Computed values

* Si, substitutional indium atom complexed with a substitutional aluminum atom, charge -1, spin 1/2, about C3v symmetry, nucleus: Si with 3 Si at 2.34 to 2.35 Å and 1 Al at 2.39 Å, 2.39 Å from the atom with the most spin, mean of 3 alike: DD-PBE0 on HSE06 geometries (remark: the isotropic part lacks core polarization) isotropic ²⁹Si hyperfine coupling a -5.93 MHz, axial ²⁹Si hyperfine coupling b (A∥ = a + 2b) -2.38 MHz